Simulation summary

MnSi4 [Im-3m, cubic], at the lattice parameters of MnGe4
functional: MACE-MPA-0 (machine-learned potential)
remark: without LO-TO splitting
highest Γ-point phonon frequency: 301 cm⁻¹

HfAuCu4 [F-43m, cubic], under an applied pressure of 4 GPa
functional: r2SCAN meta-GGA
remark: without LO-TO splitting
highest Γ-point phonon frequency: 354 cm⁻¹

Zr2PdAuCu2In2 [P-4m2, tetragonal]
functional: GGA-PBEsol
remark: without LO-TO splitting
highest Γ-point phonon frequency: 203 cm⁻¹

Pt7Cu [Fm-3m, cubic]
functional: GGA-PBEsol
remark: without LO-TO splitting
highest Γ-point phonon frequency: 212 cm⁻¹

L12 Ni3Sn [Pm-3m, cubic]
functional: GGA-PBEsol
remark: without LO-TO splitting
highest Γ-point phonon frequency: 262 cm⁻¹

MgHgPb2P4 [I-4, tetragonal]
functional: r2SCAN meta-GGA
remark: without LO-TO splitting
highest Γ-point phonon frequency: 355 cm⁻¹

In6P3SbAs2 [Cm]
functional: MACE-MPA-0 (machine-learned potential)
remark: without LO-TO splitting
highest Γ-point phonon frequency: 303 cm⁻¹

La2Rh2Ag [P2/m, monoclinic], -2.4% (001) biaxial strain
functional: GGA-PBEsol
remark: doubtful: it relaxed to a cell whose proportions differ from the given one's by over 8%; without LO-TO splitting
highest Γ-point phonon frequency: 162 cm⁻¹

Ti3SnC [Pm-3m]
functional: GAM
remark: without LO-TO splitting
highest Γ-point phonon frequency: 595 cm⁻¹

ZrPt2Ni [P4/mmm, tetragonal]
functional: DFT-LDA
remark: without LO-TO splitting
highest Γ-point phonon frequency: 209 cm⁻¹

Ca2AlC4 [I4/mmm]
functional: GGA-PBEsol
remark: without LO-TO splitting
highest Γ-point phonon frequency: 813 cm⁻¹

Ga4In2PSb5 [P3m1, trigonal], +1.2% (11-20) biaxial strain
functional: r2SCAN meta-GGA
remark: without LO-TO splitting
highest Γ-point phonon frequency: 335 cm⁻¹

MgHg3S2Te2 [R3m, rhombohedral], +2% (0001) biaxial strain
functional: optB88-vdW
remark: without LO-TO splitting
highest Γ-point phonon frequency: 268 cm⁻¹

W2GaC [R3m, rhombohedral], +2.4% (0001) biaxial strain
functional: GGA-PBEsol
remark: without LO-TO splitting
highest Γ-point phonon frequency: 640 cm⁻¹

Zn3Al2S5Se [R3]
functional: GGA-PBEsol
remark: without LO-TO splitting
highest Γ-point phonon frequency: 430 cm⁻¹

MgHg4Se2Te3 [I-4m2, tetragonal]
functional: r2SCAN meta-GGA
remark: without LO-TO splitting
highest Γ-point phonon frequency: 270 cm⁻¹